Computed values

amorphous Al2O3 with 7.2 F per nm², ligand transfer F* + Hacac → acac* + HF, which hands acac to a top Al atom (originally bonded to 2 O and 2 F), 1.11 nm² cell by r2SCAN+rVV10 (remark: one patch of a glass that a learned potential made; the surface is metastable, as it has a lower form) => Bader atomic charge of the reacting aluminum atom in the transition-state structure 2.62 e, Bader atomic charge of the reacting fluorine atom in the transition-state structure -0.80 e, Bader atomic charge of the reacting hydrogen atom in the transition-state structure 0.69 e, Bader atomic charge of the reacting oxygen atom in the transition-state structure -1.31 e